Calculated properties

Within r²SCAN+rVV10 with HSE06 band edges, gold(001) on an yttrium oxyfluoride (0001) substrate is found to have an n-type SBH of 3.99 eV.

Within r²SCAN+rVV10 with HSE06 band edges, P-62m tantalum nitride (10-10)/R-3c gallium fluoride (01-12) (remark: this method failed a lab check: a barrier's change between two metals on one substrate) is found to have an n-type SBH of 1.44 eV and a p-type SBH of 6.32 eV.